First-principles data

1. clean (0001) surface of ruthenium, reaction TaCl5 → TaCl4* + Cl*, 1.01 nm² cell: optB88-vdW//r2SCAN+rVV10 (remark: not checked against measurements) energy of the adsorbed products relative to the separated reactants, with surface annealing -4.01 eV
2. reaction H2* → 2 H* on Mo(110) precovered with 1.1 PhEt per nm², 1.75 nm² cell, PhEt: ethylbenzene: optB88-vdW//rev-vdW-DF2 (remark: not checked against measurements; it may split as it lands) ΔrE for separately adsorbed species -0.99 eV
3. α-cristobalite SiO2(101) with 4.9 single silanols per nm², reaction O-H* + Zr(NEtMe)4 → O-Zr(NEtMe)3* + HNEtMe (first ligand exchange), 1.63 nm² cell: r2SCAN+rVV10 (remark: not checked against measurements) reaction energy from separated reactants to separated products, best site found -2.07 eV